| Formula | System | Functional | Remark | Harmonic vibrational wavenumber ν̃ [cm⁻¹] |
|---|---|---|---|---|
| OH-terminated amorphous SiO₂ (4.1 OH nm⁻²) | band of the O-H stretch of hydrogen-bonded OH bonded to Si (the highest in wavenumber of 3 such; one mode per cell) at the reacting site after the step O-H* + SiMe3(NEt2) → O-SiMe2(NEt2)* + CH4, 1.5 nm² per periodic cell | rev-vdW-DF2 | such values missed their lab check in r2SCAN+rVV10; one small patch, and a learned potential made the glass; the product may have lower forms | 3301 |